Computed values

With DFT (PBEsol), we obtain for BaAu4In6 in P-6m2 (remark: doubtful) a density of states within about 0.4 eV of the Fermi level of 0.380 states/eV per atom.

Calculations on the point defect Ga_B in MnB2 in P6/mmm (1-in-16 replacement) with optB86b-vdW yield a density of states within about 0.4 eV of the Fermi level of 0.303 states/eV per atom, a net spin moment of the cell of 0.001 μB and a largest spin moment on one atom of 2.161 μB.

With r2SCAN+SOC, we obtain for K substituting for Sr (13-fold site) in BaSr3Zn2 in P4mm (1 in 12) a density of states within about 0.4 eV of the Fermi level of 0.893 states/eV per atom.

With LDA (VWN), we obtain for MnFe2Si in Fm-3m a density of states within about 0.4 eV of the Fermi level of 0.878 states/eV per atom, a spin polarisation near the Fermi level of 79.42 % and a largest spin moment on one atom of 2.313 μB.

With rev-vdW-DF2, we obtain for Ta4NiAl in P4/mcc a density of states within about 0.4 eV of the Fermi level of 0.768 states/eV per atom.

With r2SCAN meta-GGA, we obtain for the point defect In_Zn in ZnPdTi2 in F-43m (1-in-8 replacement) a density of states within about 0.4 eV of the Fermi level of 0.724 states/eV per atom, a spin polarisation near the Fermi level of 54.00 %, a net spin moment of the cell of 19.84 μB and a largest spin moment on one atom of 1.277 μB.

With HSE06 hybrid DFT, we obtain for the neutral point defect O_i in Au10CaBa in Pmmm (24-atom host supercell) a density of states within about 0.4 eV of the Fermi level of 0.244 states/eV per atom.

With r2SCAN meta-GGA, we obtain for the point defect In_Ti in MAX-phase GaTi2N (1-in-16 replacement) a density of states within about 0.4 eV of the Fermi level of 0.431 states/eV per atom.